DFT results

Calculations on silicon(IV) oxide (SiO2) in P6222, hexagonal with HSE06@PBE yield a calculated energy gap of 7.5 eV. When SiO2 (amorphous) is measured, the band gap is 8.9 eV (approximate).
With DFT-r2SCAN, we obtain for W2TaN3 in Immm, orthorhombic a D(E) averaged from about 0.4 eV below to about 0.4 eV above EF of 0.443 states/eV per atom.
With PBE+D4, we obtain for hawleyite (cadmium monosulfide) (remark: doubtful) a mean clamped-ion dielectric constant of 6.247 and a directionally averaged long-wavelength refractive index of 2.499. Measurements on it find an electronic permittivity of 5.27 (zincblende) and a refractive index of 2.5 (hawleyite, at 589 nm).
With SevenNet-0 (machine-learned potential), we obtain for ZrSiC2 in P63mc an atomic volume of 13 Å³ per atom.
With DFT-PBEsol, we obtain for zinc germanium dinitride (ZnGeN2) in P3m1, trigonal a formation energy from the elements of -0.1 eV atom⁻¹.
With DFT-PBE, we obtain for HfTi2Cr2N5 in R3m, rhombohedral a formation energy from the elements of -1.2 eV atom⁻¹.
With revPBE, we obtain for L10 VIr in P4/mmm, tetragonal (+1.5% (001) biaxial strain) a wavenumber of the lowest-lying optical phonon at the Brillouin zone centre (negative if imaginary) of 151.1 cm⁻¹.
Calculations on Ge2Y2Te5 in P-3m1, trigonal with DFT-HSE06 yield a calculated direct gap Eg,dir of 1.323 eV.
With SevenNet-0 (machine-learned potential), we obtain for Mo4AlCP2 in P-3m1, trigonal a wavenumber of the lowest-lying optical phonon at the Brillouin zone centre (negative if imaginary) of 64.13 cm⁻¹.
Calculations on WHf3O8 in Cmmm, orthorhombic with DFT-PBEsol (remark: doubtful: the average over energy may be far from the value at the Fermi level itself, and can even change the other way) yield a D(E) averaged from about 0.4 eV below to about 0.4 eV above EF of 0.507 states/eV per atom.
With DFT (LDA), we obtain for InGa3Te4 in P3m1, trigonal (+2% biaxial (0001) strain at constant perpendicular cell length) a D(E) averaged from about 0.2 eV below to about 0.2 eV above EF of 0.020 states/eV per atom, an E_strain of 6.812 meV/atom and an average of the two in-plane principal stresses (tension taken as positive) of 1.693 GPa.
Calculations on a 2D sheet of indium(II) sulfide (InS) with PBE0@PBE yield a calculated energy gap of 3.5 eV.